Computed values

an O vacancy near the interface of orthorhombic Hf0.5Zr0.5O2(100) on amorphous SiO2 (0.3 Å into the orthorhombic Hf0.5Zr0.5O2 from interface 2) was studied in HISS (remark: one site in one model; the defect moves or rebonds away from this site; the same calculation in HSE06 missed its lab check), where its trap level Et(+2/0) referenced to EV of orthorhombic Hf0.5Zr0.5O2 equals 4.52 eV. Interstitial Pt in anatase TiO2 (I41/amd) (in the lowest form on its migration path) was studied in DFT (PBEsol) (remark: not checked against measurements), where its relaxation volume in charge state +2 with the Fermi level at the valence band maximum equals 10.8 Å3 and its defect relaxation volume in charge state +2 at EF = E_CBM equals 8.4 Å3. gaseous SeMe(OSiMe3)⁺ (doublet, cation of: methyl(trimethylsiloxo)selenium) was studied in ωB97X-D3(BJ), where its selenium–carbon distance (centre to ligand) equals 1.904 angstrom, its interatomic distance d(Se-O) equals 1.688 angstrom and its carbon–selenium–oxygen angle equals 98 deg. RuCl4 adsorbed on Ru/Si-terminated CsCl-type RuSi(110) precovered with 7.2 CH3 per nm² (0.97 nm² cell) was studied in r²SCAN+rVV10//rev-vdW-DF2 (remark: the same calculation in rev-vdW-DF2 missed its lab check on clean surfaces; the surface itself rearranges; the layer rearranges into a higher form than its reference, and a lower one may exist; may be bound too weakly, as this method favours another spin), where its adsorption energy E_ads (negative = bound) equals -2.33 eV and its adsorption energy penalty vs. the clean surface (positive = weaker binding) equals 2.27 eV. Within r²SCAN+rVV10, the ligand transfer F* + CCl4 → Cl* + CFCl3, which hands Cl to a top Hf atom (originally bonded to 5 F and 3 O) on F-covered monoclinic HfO2(-111), 18.3 F atoms/nm² (1.31 nm² cell) (remark: this method missed its lab check on barriers; a lower path may exist; other bonds change too; the product has a lower form; the starting site has a lower form; the surface is metastable, as it has a lower form) is found to have an overall barrier height with desorption, max(Ej − Ei) for state j after state i of 1.50 eV. The reaction O-SiH2(NEt2)* + H2O → O-SiH2(OH)* + HNEt2 (co-reactant's ligand exchange; following O-H* + SiH2(NEt2)2 → O-SiH2(NEt2)* + HNEt2; the grafted Si is bonded to one O of the surface) on hydroxylated α-Al2O3(0001) with 15.3 bridging OH per nm² (1.37 nm² cell) was studied in transition-state theory on HSE06-D3(BJ)//r²SCAN+rVV10 (remark: r2SCAN+rVV10 missed its lab check on barriers; a higher saddle may lie on the way), where its log_10 k(300 °C) for barrier crossing by the adsorbed reactant (k in s⁻¹) equals -3.8 and its log_10 k(400 °C) for barrier crossing by the adsorbed reactant (k in s⁻¹) equals -1.5. A complex of indium incorporated on the gallium sublattice and zinc incorporated on the gallium sublattice in β-gallium oxide (No. 12) (charge 0, spin 1/2, on the Ga site with 4 O at a mean 1.84 Å and the Ga site with 6 O at a mean 2.00 Å, about Cs symmetry, nucleus: O with 3 Ga at 1.84 to 1.92 Å, 2.78 Å from the atom with the most spin, mean of 2 alike) was studied in hybrid DFT (HSE06), where its p-projected spin magnetization within the atom's PAW sphere equals 0.018 electrons. ZnEt2 adsorbed on diamond(111), with one H on each top C atom (coverage 1.14 per nm², intact) was studied in r²SCAN+rVV10, where its shortest nonbonded Zn···H distance between adsorbate Zn and surface H equals 2.96 angstrom. Within optB88-vdW//rev-vdW-DF2, SiBrN(CH3)2 on the silicon-terminated (021) surface of C49-phase TiSi2 (lattice parameters a < c < b) (remark: the same calculation in rev-vdW-DF2 missed its lab check) is found to have a formation energy w.r.t. CH4(g), NH3(g), SiH4(g), HBr(g) and H2(g) of -0.51 eV. Within r²SCAN molecular dynamics, one impact of a neutral 25 eV Ar atom on β-Si3N4(0001) (6.0 NH2/nm², 6.0 NH/nm²) after adding 2.7 HCl/nm² (incident along the normal, on a line that passes 1.67 Å from Cl 1.9 Å above the top and 1.51 Å from H 0.5 Å above the top, slab at 0 K) (remark: not checked against measurements; one trajectory, not a mean) is found to have a kinetic energy Ek of Ar after scattering from the surface of 5.70 eV, a fraction of incident energy retained by the reflected Ar of 22.8 %, a θf (scattered Ar, from normal) of 25 deg and a lab-frame scattering angle of reflected Ar w.r.t. its incident direction of 155 deg. Within rev-vdW-DF2, a 5-atom Ag cluster on bare Ge(100), with buckled dimers (p(2×2)) (lowest form found, unreacted with the surface) (remark: the same calculation in r2SCAN+rVV10 missed its lab check; may include a change of the surface itself; an atom lies within the surface) is found to have an E_(N−1) + E1 − EN (adsorbed clusters and isolated adatom) of 0.33 eV. Within DFT (r2SCAN), a Ga atom (bonded to 5 O at 1.90 to 2.09 Å) in amorphous ternary oxide containing gallium and zinc in a mole ratio of 1 to 1 (defect-free, quenched sample 7) (remark: such values missed their lab check; a learned potential made the glass) is found to have a gallium-71 quadrupolar coupling C_Q of -18.4 MHz and an EFG asymmetry parameter η of 0.79. An In atom (bonded to 5 O; 3.27 Å from the defect) at interstitial H (charge -1; as H on metal; nearest metals Ga at 1.5 Å, In at 2.3 Å, Ga at 3.2 Å, In at 3.3 Å and Ga at 3.3 Å) in amorphous ternary oxide containing indium and gallium in a mole ratio of 1 to 1 was studied in LAK on r²SCAN geometries (remark: such values missed their lab check, which had only other elements; a learned potential made the glass; usually not the lowest form at this charge), where its ¹¹⁵In NMR quadrupolar coupling parameter C_Q equals 183 MHz. Within RPBE//r²SCAN+rVV10, the reaction SbH3(g) → SbH2* + H* (dissociative adsorption) at two neighbouring atoms of a step's edge (bare Si and bare Si) on stepped Si(001)-(2×1) with nonrebonded SB steps, H-terminated except at the reaction site (4.73 nm² cell) (remark: not checked against measurements) is found to have an energy of the product relative to the separated reactants of -2.01 eV. Within DFT (PBEsol), an yttrium adatom on tantalum (110) (remark: the same calculation in r2SCAN+rVV10 missed its lab check on barriers) is found to have a surface migration energy by the hopping mechanism, easiest direction of 0.105 eV. Within HSE06 on r²SCAN geometries, a Zn atom (bonded to 4 O; 3.34 Å from the defect) at an O vacancy holding two H (charge 0; as two H on metals; the missing O was bonded to 4 In; nearest metals In at 2.1 Å, In at 2.3 Å, In at 2.4 Å, In at 2.8 Å and Zn at 3.7 Å) in amorphous In-Zn oxide (In:Zn = 2:1) (remark: such values missed their lab check; a learned potential made the glass) is found to have a ⁶⁷Zn quadrupolar coupling constant C_Q of -23.8 MHz. Ge dangling bond back-bonded to two Ge and one O near the GeO2/Ge(001) interface (0.9 Å into the Ge from interface 1, total charge -1, reaction: Ge-H → H in one of that atom's back bonds) was studied in DFT (r2SCAN) (remark: one path at one site in one model; a carrier stays in the bands, so the reacting atoms have another charge; not checked against measurements), where its forward reaction barrier equals 1.32 eV, its energy of the transition state relative to the final state equals 0.58 eV and its reaction energy equals 0.74 eV. the second transition state of water-phase Si-N scission in the silicon nitride model SiF3-N(SiH3)2 by F⁻ (4 further explicit waters, etchant at 1 mol/L, associative path; at this point: Si-O forms) was studied in B3LYP-D4/C-PCM, where its r(Si–N_leaving) equals 1.761 angstrom, its modulus of the imaginary frequency ωi equals 84 cm^-1, its internuclear distance of the nascent Si–O bond equals 2.792 angstrom and its ∠(incoming group···central atom–leaving group) equals 79 deg. yttrium in place of an tantalum atom in amorphous Ir45Ta55 (mean over sites) was studied in DFT (r2SCAN) (remark: not checked against measurements; a learned potential made the glass; only 2 sites gave a value), where its energy of substitution with Y and Ta chemical potentials taken from the bulk elements equals 1.89 eV. Within DFT (r2SCAN), a suspended (11-20)-oriented film, 1.48 nm in thickness, of Al3Pd2 (No. 164) (7 atomic layers, 300 K, current along [1-100]) (remark: not checked against measurements) is found to have a width-normalised Sharvin conductance GSh/W of 10.2 G₀/nm, a Sharvin conductance per unit area of 0.535 ×10¹⁵ S/m², a Sharvin conductance per unit area relative to the bulk value of 0.977 and a conductivity normalised by its bulk value at the same constant τ of 0.632. Within r²SCAN+rVV10, the ligand transfer F* + BCl3 → Cl* + BFCl2, which hands Cl to a top Al atom (originally bonded to 5 F) on 5-fold site of α-AlF3(01-12) (1.92 nm² cell) (remark: not checked against measurements) is found to have a ΔE of the deepest bound state found vs. the separated reactants of -1.49 eV. Within rev-vdW-DF2, the band of the torsion of OH bonded to Si (mixed with the skeletal bend at C bonded to three C and Ru; one mode per cell) at the reacting site after the step O-H* + Ru(EtCp)(dmpd) → O-Ru(dmpd)* + EtCpH (dmpd = 2,4-dimethylpentadienyl) on SiO2(101) (α-cristobalite, 4.9 single silanols/nm²) (1.6 nm² cell) (remark: such values missed their lab check in r2SCAN+rVV10; the product may have lower forms; less sure, as it couples to atoms that were held) is found to have a wave number (harmonic) of 570 cm^-1. α-Ga2O3:Ti (R-3c) with Ti_Ga on 3.12% of Ga sites, 1.3×10²¹ cm⁻³ (periodic array of neutral dopants, at the undoped r2SCAN lattice, site symmetry 1, no spin-orbit coupling) was studied in HSE06 on r²SCAN geometries (remark: not checked against measurements; another form is close in energy, and other methods may prefer it), where its first moment of the lowest minority-spin Ti d conduction-band level above the VBM equals 6.94 eV, its bottom edge of the lowest Ti d level (minority spin) in the CB relative to the VBM equals 6.84 eV, its top of the lowest titanium d level, minority spin, in the conduction band, above the valence band edge equals 7.15 eV, its occupation of the lowest Ti d level in the conduction band in the minority-spin channel equals 0.0 % and its Ti-projected weight of the lowest spin-minority Ti d state in the conduction band equals 70 %. an N vacancy with added 2 H near the interface of SiO2 on the polar faces of GaN (1.3 Å into the GaN from interface 1, the Ga face, (0001), of GaN against SiO2) was studied in hybrid DFT (HSE06) (remark: one site in one model; one charge is only metastable; the defect moves or rebonds away from this site; includes a wider rearrangement of the stack; its depth differs with its charge; this method missed its lab check), where its +1/0 trap level above the GaN valence band edge equals 4.09 eV. Within hybrid DFT (HSE06), an N vacancy near the interface of Al2O3 on Al0.25Ga0.75N(0001) (1.5 Å into the Al0.25Ga0.75N from interface 1, the Ga face, (0001), of Al0.25Ga0.75N against Al2O3) (remark: one site in one model; the defect moves or rebonds away from this site; includes a wider rearrangement of the stack; an unsure charge correction; this method missed its lab check) is found to have a +3/+1 trap level above the Al0.25Ga0.75N valence band edge of 2.37 eV. A complex of lanthanum incorporated on the zirconium sublattice and strontium incorporated on the hafnium sublattice in ordered Hf0.5Zr0.5O2 (No. 7) (an ordered alloy, in its lowest form at each charge) was studied in DFT (r2SCAN) (remark: the pair may not be bound; not checked against measurements), where its minimum principal component of the elastic dipole tensor, charge state -3, Fermi level at the valence band maximum (positive for expansion) equals 30.0 eV, its intermediate principal double-force moment of the defect (elastic dipole, positive = expansive), charge -3, Fermi level at the top of the valence band equals 39.8 eV and its largest eigenvalue of the defect force-dipole tensor at charge -3, with the Fermi level at the valence band edge (positive when the defect expands the lattice) equals 53.4 eV. Within r²SCAN+rVV10, the Mo(110)/wz-Al0.67Sc0.33N(0001)/Mo(110) heterostructure under short-circuit conditions (8 cation planes thick, ordered alloy with zigzag chains of the rarer cation, bcc Mo strained to fit the film, abrupt single-domain model, with 1 N removed and 1 O added for each outermost cation at its top interface, polarized toward the top interface) (remark: not checked against measurements) is found to have an Ez in the film (+z along the out-of-plane polarization) of 0.1 MV/cm. Within DFT (r2SCAN), a free-standing 1.91 nm thick (110) film of ScAl (Pm-3m) (8 atomic layers, 300 K, current along [001], by projection on atomic spheres) is found to have a proportion of the total ballistic conductance G_bal on the Al and Sc atoms of plane 1 from the top of 15.0 %, a proportion of the total ballistic conductance G_bal on the Al and Sc atoms of plane 2 from the top of 14.8 %, a proportion of the total ballistic conductance G_bal on the Al and Sc atoms of plane 3 from the top of 11.2 % and a proportion of the total ballistic conductance G_bal on the Al and Sc atoms of plane 4 from the top of 8.9 %. planar-constrained hexagonal h-GaN with 25% of the cations replaced by Ca and 12.5% by Nb (stress-free, one quasi-random Ga30Ca12Nb6N48 cell) was studied in DFT (LDA) (remark: not checked against measurements), where its unit-cell dimension a equals 3.514 angstrom and its c lattice parameter equals 4.547 angstrom. The band of the umbrella of CH3 bonded to Pt (2 modes per cell) at the reacting site after the step Pt(MeCp)Me3 → Pt(MeCp)Me2* + Me* on Ru(0001) with 0.25 ML of O in hcp hollows, (2×2) (1.0 nm² cell) was studied in DFT (PBEsol) (remark: such values missed their lab check in r2SCAN+rVV10; the product may have lower forms), where its ω_harm (intensity-weighted mean) equals 1182 cm^-1. Within optB86b-vdW on r²SCAN geometries, potassium incorporated on the titanium sublattice in TiAl3 (titanium trialuminide) (No. 139) (rich limits set by the pure elements or spontaneous vacancies, ignoring other compounds) (remark: not checked against measurements) is found to have a defect formation energy of dissolved K, Ti-rich chemical potentials, bulk K reference of 4.83 eV and a defect formation energy of dissolved K, Al-rich chemical potentials, bulk K reference of 3.21 eV. Ti-for-S substitution in a freestanding 1T-phase HfS2 monolayer was studied in hybrid DFT (HSE06) (remark: a further charge may be stable), where its preferred charge state when the Fermi level lies at the middle of the band gap equals 2 e, its most positive thermodynamically stable charge equals 2 e and its lowest stable charge state equals 0.00 e.